Simulation summary

Within HISS, phosphorus replacing oxygen in m-hafnia (oxygen site having 4 hafnium neighbours, mean distance 2.20 Å, excess of spin-up over spin-down worth 0 μB at charge +3 and 1 μB at charge +2, charge +2 relaxed to a metastable form) (remark: it has rearranged away from the named sites; one charge is never the lowest (negative U)) is found to have a mass-weighted displacement ΔQ between charge states +3 and +2 of 3.46 amu^½ Å and a peak atomic displacement for the +3/+2 charge-state pair of 0.24 Å.
The reaction Ca-O + H2O → Ca-OH + H-O of one molecule with one Ca-O bond in amorphous CaMgSi2O6 network (at one 2.36 Å bond picked as typical, with the attacked Ca bonded to 6 O, and the leaving O to 1 Si, 1 Mg and 1 Ca at angles of 104° and 129° to the bond) was studied in r2SCAN+rVV10 (remark: a learned potential made the glass; other bonds change too; the attacked bond doesn't fully break), where its ZPE correction to the TS energy (relative to the gas-phase molecule and the empty glass) equals 0.09 eV and its change in zero-point energy on reaction (from the free molecule and the empty glass) equals 0.11 eV.
Within r2SCAN+rVV10, Dy-doped monoclinic Hf0.5Zr0.5O2 (P21/c) with Dy on 18.8% of cation sites and charge-compensating vacancies on 4.69% of O sites (stress-free, Hf13Zr13Dy6O61 SQS supercell, one configuration) (remark: not checked against measurements) is found to have a smallest pseudocubic lattice constant of 5.189 Å, a bpc (apc ≤ bpc ≤ cpc) of 5.221 Å and a max(apc, bpc, cpc) of 5.329 Å.
Ge:ZrO2, tetragonal P42/nmc, 3.12% cation-site substitution with 3.12% O-site vacancies that are not charge-compensated (stress-free, Zr31GeO62 SQS supercell, one configuration) was studied in r2SCAN+rVV10, where its average Born effective charge of Ge equals 1.53 e, its average Born effective charge of Zr equals 5.48 e and its average Born effective charge of O equals -2.76 e.
gaseous WI5 (name: tungsten pentaiodide) was studied in CCSD(T)//ωB97X-D3(BJ) (remark: not checked against measurements), where its vertical IP equals 7.66 eV and its EA_adiab equals 3.68 eV.
Within RPBE//rev-vdW-DF2, cyclo[CH(SiH3)CHCHCHCH]* → Cp(ads) + SiH3* on the Si-terminated (110) surface of Mo3Si is found to have a forward activation barrier from the adsorbed reactant of 0.32 eV and a transition-state level on the energy profile, with the gas-phase reactant as zero of -0.33 eV.
The reaction N-H* + WF6 → N-WF5* + HF at a full inhibitor layer of acetic acid (bound by AcOH + NH2* → C2H3O2* + NH3; 4.3 per nm²), less one molecule per cell, on amorphous Si3N4 with 4.3 NH2 and 4.3 NH per nm² (1.16 nm² cell) was studied in rev-vdW-DF2//r2SCAN+rVV10 (remark: not checked against measurements; its edge-sharing tetrahedra may be unusually reactive; one patch of a glass that a learned potential made; the slab has a lower form), where its energy of the transition state with respect to the separated reactants equals 0.68 eV, its Ea from the adsorbed state equals 1.16 eV, its ΔE‡ shift of the TS level by the inhibitor (inhibited − uninhibited, best site on each) equals 1.00 eV, its reaction energy from the separated reactants to the adsorbed products equals -0.67 eV and its energy of the separated products relative to the separated reactants equals -0.06 eV.
Within harmonic transition-state theory on RPBE//rev-vdW-DF2, the reaction Ta(CH3)* → Ta* + CH3* on N-terminated ε-TaN(10-11) is found to have a 200 °C forward rate constant, log10(k/s⁻¹) of -1.0, a 300 °C forward rate constant, log10(k/s⁻¹) of 1.2, a 400 °C forward rate constant, log10(k/s⁻¹) of 2.7 and a log10 kb (s⁻¹ per site, unit coverages) at 300 °C of 7.6.
Within a collision-limit estimate on ωB97M(2)//PBE0-D3(BJ), the gas-phase reaction InCl3(NHMe2) → InCl3 + HNMe2 (remark: not checked against measurements) is found to have a log10 of the upper-bound first-order rate constant (s⁻¹) in the high-pressure limit at 200 °C of 1.9, a log10 of the upper-bound first-order rate constant (s⁻¹) in the high-pressure limit at 300 °C of 4.7 and a log10 of the upper-bound first-order rate constant (s⁻¹) in the high-pressure limit at 400 °C of 6.7.
Within rev-vdW-DF2, the SiClF3 adsorbate on the Ni/Si-terminated NiSi(111) facet is found to have an adsorbate F–Si bond length of 1.58 Å and an adsorbate Si–Cl bond length of 2.02 Å.
the gas-phase dissociative electron attachment e⁻ + SiH2(NHtBu)2 → SiH(NHtBu)2⁻ + H was studied in PBE0-D3(BJ)//ωB97X-D3(BJ) (remark: not checked against measurements), where its thermodynamic threshold energy at 0 K equals 2.86 eV.
Within LDA on rescaled PBEsol geometries, the (331) titanium nitride surface (No. 225) (off-axis (111) (N termination), non-reconstructed, step termination of second-lowest PBEsol energy at midpoint μ, min. coordination 2 at N, nitrogen surplus of 0.33 atoms/period after accounting for bulk and terraces) (remark: not checked against measurements; may include a rearrangement that the flat terrace's cell can't make) is found to have a surface energy (chemical potentials midway between the pure elements' limits) of 5.88 J m-2.
Within HSE06 ΔSCF, an O atom (bonded to 1 Si at 1.64 Å and 2 In at 2.07 to 2.15 Å; at the interface) in a stack of amorphous SiO2 on an amorphous InGaZnO4 substrate (remark: atoms' shifts narrowly missed their lab check; one small model of the interface) is found to have an O 1s BE shift (reference: mean peak position inside the amorphous InGaZnO4 film) of 1.06 eV.
Within r2SCAN ΔSCF on r2SCAN+rVV10 geometries, a C atom (bonded to H, C and S; C-C 1.36 Å, C-S 1.71 Å) of intact adsorbed thiophene on bare α-Al2O3 (0001) substrate (surface coverage 0.73 nm⁻²) (remark: not checked against measurements) is found to have a core-level C 1s binding-energy shift (relative to C bonded to H, C and S in gaseous thiophene) of 0.05 eV, an initial-state part of the C 1s shift (relative to C bonded to H, C and S in gaseous thiophene) of 0.97 eV and a final-state (screening) part of the C 1s shift (relative to C bonded to H, C and S in gaseous thiophene) of -0.92 eV.
An inhibitor layer of (dimethylamino)trimethylsilane (bound by SiMe3(NMe2) + H* → SiC3H9* + C2H7N) on SiOCH, modeled as methylated amorphous SiO2 with 2.8 Si-CH3 and 1.4 OH per nm² (surface cell area 1.45 nm²) was studied in optB88-vdW//r2SCAN+rVV10 (remark: r2SCAN+rVV10 missed its lab check on layers' densities and losses; another form might fill its gaps; one patch of a glass that a learned potential made; the slab may have a lower form), where its saturation coverage θ_sat (filled until no sites remain or further molecules gain over 0.5 eV less than the first) equals 0.7 molecules per nm².
a 2-atom Ti cluster on graphene (lowest form found, unreacted with the surface) was studied in DFT-PBEsol (remark: the same calculation in r2SCAN+rVV10 missed its lab check), where its Eb/n relative to isolated adatoms (positive = attractive) equals 1.04 eV, its energy cost of splitting off one atom as an isolated adatom equals 2.08 eV, its formation energy per metal atom (reference: bulk metal) equals 2.68 eV and its mean adsorption energy per atom relative to free atoms (positive = exothermic) equals 3.14 eV.
missing O atom near the interface of amorphous HfO2 with amorphous InGa3Zn2O8 (d = 4.4 Å from interface 1 into a-HfO2, local coordination 3 × Hf) was studied in hybrid DFT (HSE06) (remark: one site in one model), where its net spin magnetic moment in charge state 0 equals 0.00 μB and its shortest Hf–Hf internuclear distance across the vacancy with defect charge q = 0 equals 3.09 Å.
a single ruthenium adatom on Cu(111) whose surface layer is a quarter Pd was studied in transition-state theory on RPBE with r2SCAN+rVV10's prefactor (remark: not checked against measurements; the added element's arrangement is assumed; only a scale, as the barrier is under 3 kT), where its adatom hop rate per path along the easy diffusion direction at 400 °C equals 9.3e+10 s⁻¹.
Within ωB97M-V/SMD//B3LYP-D4 with no outer waters and a literature proton hydration energy, the reaction [La(OH)(H2O)7]²⁺ ⇌ [La(OH)2(H2O)5]⁺ + H2O + H⁺ in aqueous solution (remark: this method missed its lab check; the method's mean absolute error on like measurements is 4.1 log units) is found to have a pK_a at 25 °C of 12.4 and a standard Gibbs free energy of reaction at 25 °C of 70.8 kJ/mol.
Within rev-vdW-DF2, CH3C(CH)O(ads) → CH3C(C)O(ads) + H(ads) on the Rh(111) surface is found to have a length of the breaking C-H bond in the transition state of 1.59 Å, a ν‡ (magnitude of the imaginary frequency, fixed slab) of 807 cm⁻¹, a Q_ads^TS (Bader, net) of -0.51 e and a zero-point energy contribution to the forward activation barrier of -0.16 eV.
Within r2SCAN+rVV10, a free-standing (111) slab of polar orthorhombic (Pca21) ZrO2 with 8 cation layers (polar c axis, bare surfaces) (remark: not checked against measurements; the k-mesh can miss a band edge) is found to have an electron affinity (EA) based on the bulk conduction band edge, on the face with positive polarisation charge of 1.76 eV and a χ (bulk CBM, P⁻ surface) of 4.31 eV.
H at the asymmetric 52.2° grain boundary (3 -4 0)/(2 -11 10) (Σ75) in bcc Mo (lowest arrangement found, 2.69 solute atoms per nm²) was studied in DFT (r2SCAN), where its shortest hydrogen-molybdenum distance equals 1.87 Å, its average atoms-in-molecules (AIM) charge of the H solutes equals -0.47 e and its Voronoi volume averaged over the hydrogen impurity atoms equals 10.3 Å³.
Within DFT (r2SCAN), an O atom (bonded to 3 In and 1 Zn at 1.86 to 2.36 Å) in amorphous In-Ga-Zn oxide (In:Ga:Zn = 4:1:1) (defect-free, quenched sample 2) (remark: such values missed their lab check; a learned potential made the glass) is found to have a ¹⁷O quadrupole coupling C_Q (eQV_zz/h) of 1.41 MHz and a quadrupolar asymmetry of 0.72.
Interstitial hydrogen diffusion in cubic scandia (path: the lowest for long-range travel, charge +1) was studied in DFT (r2SCAN) (remark: not checked against measurements), where its migration energy barrier equals 0.92 eV, its migration volume (positive if pressure raises the barrier) equals 0.8 Å³, its strain derivative of the migration barrier for biaxial strain in the (001) plane (tensile positive), minimum over orientations equals -49 meV/%, its dE_m/dε for in-plane biaxial strain, (001) plane (ε > 0 in tension, max. over orientations) equals 42 meV/%, its lower limit over orientations of the slope of hopping barrier versus tensile strain, uniaxial loading along [110] equals -32 meV/% and its upper limit over orientations of the slope of hopping barrier versus tensile strain, uniaxial loading along [110] equals 21 meV/%.